Computed values

distrontium copper trioxide in #71
functional: PBEsol+DMFT
largest instantaneous d-electron local moment: 0.760 μ_B